First-principles data

Within r2SCAN meta-GGA, Ni14MnSb [P4/mmm, no. 123] is found to have a density of states at the Fermi energy including spin-orbit interaction of 1.16 per eV per atom.
Within r2SCAN meta-GGA, Ag3PtLa4 [Pmm2, no. 25] is found to have a density of states at the Fermi energy including spin-orbit interaction of 0.86 per eV per atom.
Au2Ag3Cu [P-1, no. 2] was studied in r2SCAN meta-GGA, where its density of states at the Fermi energy including spin-orbit interaction equals 0.27 per eV per atom.
Zn2PtMgAc [Imm2, no. 44] was studied in r2SCAN meta-GGA, where its density of states at the Fermi energy including spin-orbit interaction equals 0.53 per eV per atom.
Au2YSr2 [P4/mbm, no. 127] was studied in r2SCAN meta-GGA, where its density of states at the Fermi energy including spin-orbit interaction equals 0.67 per eV per atom.
AuPd2W [P4/mmm, no. 123] was studied in r2SCAN meta-GGA, where its density of states at the Fermi energy including spin-orbit interaction equals 0.49 per eV per atom.
MoTa7 [C2/m, no. 12] was studied in r2SCAN meta-GGA, where its density of states at the Fermi energy including spin-orbit interaction equals 1.04 per eV per atom.
Within r2SCAN meta-GGA, filled skutterudite Fe4CaSb12 is found to have a density of states at the Fermi energy including spin-orbit interaction of 0.26 per eV per atom.